Computed values

Task: estimate the r²SCAN result for HfTa₂Nb₃ (space group P4/mmm).
Answer: mean atomic volume 19 Å³/atom

Task: estimate the r²SCAN result for Cs₂CmF₆ (space group P3̄m1).
Answer: mean atomic volume 21 Å³/atom

Q: What does r²SCAN+rVV10 give for Rb₂NaInBi₂ (space group Ibam)?
A: The mean atomic volume is 38 Å³/atom.

Task: estimate the r²SCAN result for BaSrLuBiO₆ (space group Pc).
Answer: mean atomic volume 15 Å³/atom

Task: estimate the r²SCAN+rVV10 result for Ag₃RhCl₈ (space group C222).
Answer: mean atomic volume 24 Å³/atom

Task: estimate the r²SCAN result for Rh₂Pt₆Cu (space group C2/m).
Answer: mean atomic volume 15 Å³/atom

Task: estimate the r²SCAN result for PtCu5 (space group Cm).
Answer: mean atomic volume 12 Å³/atom

Q: What does r²SCAN give for Y₇Co₂S₂ (space group Imm2)?
A: The mean atomic volume is 24 Å³/atom.

Q: What does r²SCAN give for V₂Mo₃Cr₄ (space group P3̄m1)?
A: The mean atomic volume is 14 Å³/atom.

Task: estimate the r²SCAN result for Sc₂RuPdGa₄ (space group Amm2).
Answer: mean atomic volume 17 Å³/atom

Task: estimate the r²SCAN result for CaCo₂Si₂ (space group P4/nmm).
Answer: mean atomic volume 15 Å³/atom

Q: What does r²SCAN give for Ti₅Nb₅As₆ (space group Amm2)?
A: The mean atomic volume is 16 Å³/atom.

Q: What does r²SCAN give for Ca₈PtZn₂ (space group Cm)?
A: The mean atomic volume is 33 Å³/atom.

Q: What does r²SCAN give for Nb₇Pt (space group R3̄m)?
A: The mean atomic volume is 18 Å³/atom.

Q: What does r²SCAN give for La₃PtZn₃ (space group Imm2)?
A: The mean atomic volume is 25 Å³/atom.

Q: What does r²SCAN+rVV10 give for C₁₂H₁₂N₄O₇ (space group P2₁)?
A: The mean atomic volume is 9 Å³/atom.